Calculated properties

Compound	Symmetry	Method	Average distance from Ta to its 10 nearest neighbors [Å]
TaTi$_2$Ge$_3$	P2/c	DFT-PBEsol	2.802